N-decorated V_O near the interface between the (100) face of orthorhombic HfO₂ and amorphous SiO₂, 0.7 Å from interface 1, on the orthorhombic HfO₂ side by HISS (remark: one site in one model; a metastable level in HSE06; the defect moves or rebonds away from this site; includes a wider rearrangement of the stack; a nearby site is lower; a lower state of another sort isn't counted; the same calculation in HSE06 missed its lab check) → defect charge transition energy (+4/+3) above the valence band edge of orthorhombic HfO₂ 2.01 eV